Task: estimate the PBE result for rutile-type IrO<sub>2</sub>.
Answer: density of states within about 0.4 eV of the Fermi level 0.492 states/eV per atom

Q: What does r2SCAN+D3(BJ)-ATM give for germanium substituting for silicon in TiMoSi in Ima2 (1 out of 8)?
A: The density of states within about 0.4 eV of the Fermi level is 0.703 states/eV per atom.

Task: estimate the PBE result for arsenic substituting for sulfur in NbWSSe<sub>3</sub> in P3m1 (1 out of 4).
Answer: density of states within about 0.4 eV of the Fermi level 0.482 states/eV per atom

Task: estimate the r2SCAN result for copper substituting for palladium in LiPdGa<sub>2</sub> in Fm-3m (1 out of 8) (remark: doubtful: the k-mesh, or the interpolation on it, may be too coarse).
Answer: density of states within about 0.4 eV of the Fermi level 0.224 states/eV per atom

Q: What does r2SCAN give for silicon substituting for germanium in A15 V<sub>3</sub>Ge (1 out of 8)?
A: The density of states within about 0.4 eV of the Fermi level is 1.187 states/eV per atom.

Task: estimate the SCAN result for hafnium substituting for zirconium in ZrBr<sub>3</sub> in P6<sub>3</sub>/mcm (1 out of 6).
Answer: density of states within about 0.4 eV of the Fermi level 0.229 states/eV per atom

Task: estimate the r2SCAN+D4 result for silver on a lattice site in Al (1 out of 27).
Answer: density of states within about 0.4 eV of the Fermi level 0.327 states/eV per atom

Q: What does PBE give for a neutral Al vacancy in NiCuAl2 in P4/mmm (32-atom cell)?
A: The density of states within about 0.4 eV of the Fermi level is 0.302 states/eV per atom.

Task: estimate the r2SCAN result for aluminum substituting for silicon (site 4 of 4) in SiSn in P1 (1 out of 16).
Answer: density of states within about 0.4 eV of the Fermi level 0.111 states/eV per atom

Task: estimate the PBEsol result for lead substituting for aluminum in GaAl<sub>2</sub>As<sub>3</sub> in C2/m (1 out of 10).
Answer: density of states within about 0.4 eV of the Fermi level 0.431 states/eV per atom

Task: estimate the SCAN result for gold substituting for copper in NiCuAl<sub>3</sub> in P-3m1 (1 out of 6).
Answer: density of states within about 0.4 eV of the Fermi level 0.197 states/eV per atom

Task: estimate the optB88-vdW result for a neutral Li-on-Pt antisite in Li2PtSb in F-43m (32-atom cell).
Answer: density of states within about 0.4 eV of the Fermi level 0.280 states/eV per atom